DFT results

Within r²SCAN, Mn2CoAl (F-43m, #216) is found to have a bulk elastic modulus of 105 GPa.
Li12Cu10Te11 (C2) was studied in r²SCAN+rVV10, where its bulk elastic modulus equals 55 GPa.
Within r²SCAN, CuNbS3 (Pnma, #62) is found to have a bulk elastic modulus of 47 GPa.
Pd4Au2Hg2Sb (Cmmm, #65) was studied in r²SCAN, where its bulk elastic modulus equals 122 GPa.
Within r²SCAN, Y2AlSi (P21/m, #11) is found to have a bulk elastic modulus of 78 GPa.
Sc2NI (P63/mmc, #194) was studied in r²SCAN, where its bulk elastic modulus equals 90 GPa.
Within r²SCAN+rVV10, Ag2Hg2TiF18 (P-3) is found to have a bulk elastic modulus of 24 GPa.
Fe3Ni4Zn (P4/mmm) was studied in r²SCAN, where its bulk elastic modulus equals 187 GPa.
Within r²SCAN, BaOs2P2 (I4/mmm, #139) is found to have a bulk elastic modulus of 105 GPa.
PtSnGe (Cmce, #64) was studied in r²SCAN, where its bulk elastic modulus equals 117 GPa.
SnO2 (P-3m1, #164) was studied in r²SCAN+rVV10, where its bulk elastic modulus equals 72 GPa. In the lab, SnO2 (cassiterite (rutile structure), P42/mnm) shows a bulk modulus of 212.3 GPa (298 K, adiabatic).
LiMg3IrPtGa2 (P3m1, #156) was studied in r²SCAN+rVV10, where its bulk elastic modulus equals 93 GPa.